Computed values

DFT (PBEsol) predicts that Ti diffusion along the Σ5 (001) twist grain boundary in bcc Mo (remark: the same calculation in r2SCAN missed its lab check) has a Ti–V pair migration energy along [310] (Mo sites) of 1.26 eV, a Ti–V pair migration energy along [-130] (Mo sites) of 1.26 eV, an Em(Ti_i) along [310], interstitial or interstitialcy of 1.31 eV and an Em(Ti_i) along [-130], interstitial or interstitialcy of 1.31 eV.